Calculated properties

- TaF₅ + Si₂H₆ → TaHF₄ + SiH₃SiH₂F (gas-phase ligand exchange): PBE0-D3(BJ)//ωB97X-D3(BJ) (remark: not checked against measurements) ΔH‡ (298 K, singlet path, vs. separated reactants) 67.4 kJ mol⁻¹
- the gas-phase abstraction Mo(PhEt)2 + H → Mo(cyclo[C(CHCH3)CHCHCHCHCH])(PhEt) + H2, PhEt: ethylbenzene: PW6B95-D3(BJ)//ωB97X-D3(BJ) (remark: the same calculation in ωB97M-V missed its lab check on activation energies) ΔH‡(298 K) relative to separated reactants on the doublet surface 11.9 kJ mol⁻¹
- gas-phase reaction Sr(C5Me5)2 + H2O → Sr(C5Me5)(OH) + C5Me5H: PBE0-D3(BJ) (remark: not checked against measurements; the saddle lies below the separated products; the reactants first form a complex; the barrier from the reactants' complex may be much higher) apparent enthalpy barrier of the single step at 298 K, relative to infinitely separated reactants -10.4 kJ mol⁻¹, activation entropy at 298 K and 1 bar for a single step, relative to separated reactants -153 J/(mol K)
- homogeneous gas reaction SnCl₄ + SiCl₂ → Sn(SiCl₃)Cl₃ (bond insertion): PW6B95-D3(BJ)//ωB97X-D3(BJ) (remark: the same calculation in ωB97M-V missed its lab check on activation energies) ΔH‡ (298 K, singlet path, vs. separated reactants) -11.2 kJ mol⁻¹
- gas-phase reaction Zr(NMe2)3(NiPr2) → Zr(NHiPr)(NMe2)3 + propene: r2SCAN-D4//PBE0-D3(BJ) (remark: not checked against measurements) single-step barrier height in enthalpy at 298 K 264.9 kJ mol⁻¹
- gas-phase reaction Hf(CH3)2Cp2 + SiH3NHSiH3 → Hf(N(SiH3)2)(CH3)Cp2 + CH4, second reactant: a molecular model of an imide bridge; surface modeled: silicon nitride: ωB97M-V//ωB97X-D3(BJ) (remark: not checked against measurements) ΔH‡ (298 K, singlet path, vs. separated reactants) 55.0 kJ mol⁻¹
- gas-phase reaction Cu(OEt) → CuH + MeCHO: ωB97M-V//PBE0-D3(BJ) (remark: not checked against measurements) single-step barrier height in enthalpy at 298 K 98.2 kJ mol⁻¹, single-step Gibbs free energy barrier at 298 K and 1 bar 100 kJ mol⁻¹, single-step Gibbs free energy barrier at 500 K and 1 bar 101 kJ mol⁻¹, single-step Gibbs free energy barrier at 700 K and 1 bar 101 kJ mol⁻¹
- gas-phase reaction Rh(allyl)(cod) + NH3 → Rh(NH2)(cod) + propene, cod: 1,5-cyclooctadiene: CCSD(T)//PBE0-D3(BJ) (remark: not checked against measurements; the saddle lies below the separated products; the barrier from the reactants' complex may be much higher) apparent enthalpy barrier of the single step at 298 K, relative to infinitely separated reactants 79.0 kJ mol⁻¹
- gas-phase reaction NiCl2 + SiH4 → NiHCl + SiH3Cl: ωB97M-V//PBE0-D3(BJ) (remark: not checked against measurements; the saddle lies below the separated products; oxidative addition wasn't searched) apparent enthalpy barrier of the single step at 298 K, relative to infinitely separated reactants 56.3 kJ mol⁻¹, one-step Gibbs activation energy at 298 K and 1 bar with respect to the free reactants 88 kJ mol⁻¹, one-step Gibbs activation energy at 500 K and 1 bar with respect to the free reactants 111 kJ mol⁻¹, one-step Gibbs activation energy at 700 K and 1 bar with respect to the free reactants 134 kJ mol⁻¹
- gas-phase reaction SiH3CH3 → CH4 + SiH2: rev-vdW-DF2//PBE0-D3(BJ) (remark: the same calculation in ωB97M-V missed its lab check on main-group barriers) activation enthalpy of an individual reaction step at 298 K 266.6 kJ mol⁻¹
- the gas-phase reaction HfCpCl3 + cyclo[OSiH2OSiH2OSiH2] → Hf(OSiH2OSiH2OSiH2(cyclo[CHCHCHCHCH]))Cl3, second reactant: a molecular model of a siloxane ring of three Si; surface modeled: silica: ωB97M-V//ωB97X-D3(BJ) (remark: not checked against measurements) ΔH‡ (298 K, singlet path, vs. separated reactants) 178.2 kJ mol⁻¹
- gas-phase reaction Ge2H6 + NH3 → GeH2(GeH3)(NH2) + H2: PBE0-D3(BJ) (remark: not checked against measurements; the barrier from the reactants' complex may be much higher) apparent enthalpy barrier of the single step at 298 K, relative to infinitely separated reactants 185.7 kJ mol⁻¹, activation entropy at 298 K and 1 bar for a single step, relative to separated reactants -134 J/(mol K)